r2SCAN+rVV10 run on initially bare Ru(10-10), after adsorbing 1.1 O per nm², reaction O(g) → O(surface), 0.92 nm² cell (remark: this method missed its lab check; its electronic state is in doubt; r2SCAN+rVV10's magnetism here may be an artefact) finished: mean reaction energy between zero coverage and this coverage = -5.70 eV
PBE0-D3(BJ) run on gas-phase reaction Ti(NEt2)(OMe)3 → Ti(NHEt)(OMe)3 + C2H4 (remark: not checked against measurements) finished: ΔrH(298 K) = 94.4 kJ mol⁻¹, ΔS_rxn at 298 K and 1 bar = 171 J/(mol K)